LiBr(100) [Fm-3m]/MgAl<sub>2</sub>O<sub>4</sub>(110) [Fd-3m] interface by r2SCAN+rVV10 => work of separation W<sub>sep</sub> 0.878 J/m², smallest cross-interface atomic separation 1.84 Å, interface dipole 0.124 eV
Au(100) [Fm-3m]/Sc<sub>2</sub>S<sub>3</sub>(001) [Fddd] interface by r2SCAN+rVV10 (remark: this method failed a lab check: work of separation) => work of separation W<sub>sep</sub> 0.985 J/m²
MgF<sub>2</sub>(101) [P4<sub>2</sub>/mnm]/HfZrO<sub>4</sub>(110) [P-1] [baddeleyite (110)] interface by r2SCAN+rVV10 => work of separation W<sub>sep</sub> 1.27 J/m², smallest cross-interface atomic separation 1.94 Å, interface dipole 0.963 eV
Cu(111) bonded to Mo<sub>2</sub>N(001) by r2SCAN+rVV10 => work of separation W<sub>sep</sub> 3.00 J/m², interfacial work of adhesion (bounded above by 2γ of the metal) 3.00 J/m², wetting angle 51.7 °, metal–substrate distance 2.26 Å
Ag<sub>3</sub>Sn(001) [Pmmn]/MgSb<sub>2</sub>O<sub>6</sub>(001) [P4<sub>2</sub>/mnm] interface, fit 2 by r2SCAN+rVV10 (remark: this method failed a lab check: work of separation) => work of separation W<sub>sep</sub> 1.89 J/m²
CaSnO<sub>3</sub>(001) [Pnma]/YFeO<sub>3</sub>(001) [Pnma] interface by r2SCAN+rVV10 => work of separation W<sub>sep</sub> 3.12 J/m², smallest cross-interface atomic separation 2.00 Å, interface dipole -0.0339 eV
C2/c BiO2(111) on R-3m Th3N4(0001) by r2SCAN+rVV10 => work of separation W<sub>sep</sub> 3.69 J/m², smallest cross-interface atomic separation 2.26 Å, interface dipole 1.67 eV
P3221 SiO2(10-10) on R-3c TeO3(01-12) by r2SCAN+rVV10 => work of separation W<sub>sep</sub> 4.07 J/m², smallest cross-interface atomic separation 1.62 Å, interface dipole 1.02 eV
Li<sub>2</sub>S(110) [Fm-3m]/CuInS<sub>2</sub>(110) [I-42d] interface by r2SCAN+rVV10 => work of separation W<sub>sep</sub> 1.19 J/m², smallest cross-interface atomic separation 2.35 Å, interface dipole -1.12 eV
Pm-3m KMgF3(100) on P-3m1 Ho2O2Se(0001) by r2SCAN+rVV10 => work of separation W<sub>sep</sub> 0.688 J/m², smallest cross-interface atomic separation 2.10 Å, interface dipole -0.293 eV
MoSe<sub>2</sub>(0001) [P6<sub>3</sub>/mmc]/CuBS<sub>2</sub>(101) [I-42d] interface, fit 3 by r2SCAN+rVV10 => work of separation W<sub>sep</sub> 0.449 J/m², smallest cross-interface atomic separation 2.46 Å, interface dipole -0.312 eV
La(0001) [P6<sub>3</sub>/mmc]/Mo(110) [Im-3m] interface, fit 3 by r2SCAN+rVV10 => work of separation W<sub>sep</sub> 3.12 J/m², smallest cross-interface atomic separation 2.76 Å, contact potential V<sub>c</sub> -1.33 eV
Pn-3m Cu2O(110) on Fd-3m Si(110), fit 2 by r2SCAN+rVV10 => work of separation W<sub>sep</sub> 2.11 J/m², smallest cross-interface atomic separation 1.73 Å, interface dipole -0.815 eV
P4/nmm BaHI(001) on I4/mmm Sr4As2O(001) by r2SCAN+rVV10 => work of separation W<sub>sep</sub> 0.420 J/m², smallest cross-interface atomic separation 3.26 Å, interface dipole 0.164 eV
FeRh(100) [Pm-3m]/HfN(100) [Fm-3m] interface by r2SCAN+rVV10 => work of separation W<sub>sep</sub> 3.54 J/m², smallest cross-interface atomic separation 2.21 Å, contact potential V<sub>c</sub> 2.19 eV
CdS(10-10) [P6<sub>3</sub>mc]/SnSe(010) [Cmcm] interface by r2SCAN+rVV10 => work of separation W<sub>sep</sub> 0.418 J/m², smallest cross-interface atomic separation 2.83 Å, interface dipole 0.622 eV
Pm-3m KMnF3(100) on Pnma CsPbBr3(010) by r2SCAN+rVV10 => work of separation W<sub>sep</sub> 0.664 J/m², smallest cross-interface atomic separation 2.69 Å, interface dipole -0.921 eV
CaF<sub>2</sub>(111) [Fm-3m]/NaBiO<sub>3</sub>(0001) [R-3] interface by r2SCAN+rVV10 => work of separation W<sub>sep</sub> 0.284 J/m², smallest cross-interface atomic separation 2.22 Å, interface dipole 0.759 eV
AlO<sub>2</sub>H(100) [Pnma]/GaO<sub>2</sub>H(100) [Pnma] interface by r2SCAN+rVV10 => work of separation W<sub>sep</sub> 1.84 J/m², smallest cross-interface atomic separation 1.97 Å, interface dipole -0.517 eV
NbC(100) [Fm-3m]/Sr(0001) [P6<sub>3</sub>/mmc] interface by r2SCAN+rVV10 => work of separation W<sub>sep</sub> 1.39 J/m², smallest cross-interface atomic separation 2.79 Å, contact potential V<sub>c</sub> 0.796 eV
Bi<sub>2</sub>Se<sub>3</sub>(0001) [R-3m]/CdS(0001)A [P6<sub>3</sub>mc] interface by r2SCAN+rVV10 => work of separation W<sub>sep</sub> 0.371 J/m², smallest cross-interface atomic separation 3.01 Å, interface dipole -0.461 eV
P-3m1 MgI2(0001) on P63mc CdSe(11-20), fit 4 by r2SCAN+rVV10 => work of separation W<sub>sep</sub> 0.160 J/m², smallest cross-interface atomic separation 3.71 Å, interface dipole -0.140 eV
Fm-3m RbI(100) on I-42m Zr3GeO8(001) by r2SCAN+rVV10 => work of separation W<sub>sep</sub> 0.389 J/m², smallest cross-interface atomic separation 3.09 Å, interface dipole -1.05 eV
Fm-3m Ag(100) on P4/mmm MnPd(001) by r2SCAN+rVV10 => work of separation W<sub>sep</sub> 3.05 J/m², smallest cross-interface atomic separation 2.85 Å, contact potential V<sub>c</sub> -0.349 eV